Calculated properties

crystal & space group & method & result \\
\hline
triclinic RbBa2Nb3O10 & P1 & HSE06 & calculated minimum vertical gap between the valence and conduction bands 3.82 eV \\
EuNbVB6 & P6mm & r2SCAN & formation energy -0.64 eV/atom \\